First-principles data

Task: estimate the G0W0 from r2SCAN result for Ba2AcTaO6 [No. 12].
Answer: computed excess of the least direct gap over the band gap by G0W0, before the exciton 0.26 eV

Task: estimate the G0W0 from r2SCAN result for K2LiAlH6 [R-3m].
Answer: computed excess of the least direct gap over the band gap by G0W0, before the exciton 0.34 eV